First-principles data

The step edge parallel to [1-10] between (110) terraces of cubic Cu (copper) [Fm-3m] (non-reconstructed, one atomic layer in height) was studied in GGA-PBEsol (remark: the same calculation in r2SCAN+rVV10 missed its lab check; not converged with the slab's thickness or the k-mesh), where its isolated-ledge energy per unit length extrapolated from vicinal surfaces with 5.4–16.1 Å wide terraces equals 1.3 meV/Å. The [01-1] step (for a miscut toward (111)) on the (211) surface of cubic Mo (molybdenum) [Im-3m] (non-reconstructed, one atomic layer in height) was studied in RPBE on rescaled PBEsol geometries (remark: the same calculation in r2SCAN+rVV10 missed its lab check; not converged with the slab's thickness or the k-mesh; depends on the convention for the terraces' area, here their perpendicular projection), where its isolated-ledge energy per unit length extrapolated from vicinal surfaces with 6.3–14.4 Å wide terraces equals 71.9 meV/Å.